In₅N₄P in R3m, under 10 GPa
functional: GFN1-xTB (tight binding)
mean atomic volume: 17 Å³/atom

Ga₂Al₂TeSSe₄ in Pm
functional: rVV10
Voigt–Reuss–Hill shear modulus: 17.89 GPa
polycrystalline Young's modulus (Hill): 46.41 GPa
maximum zone-centre vibrational frequency of the computational cell: 359.4 1/cm
formation energy referenced to the R3m phases of AlGaSSe₂ and AlGaTeSe₂: 13.47 meV per atom
Poisson's ratio (Voigt–Reuss–Hill average): 0.297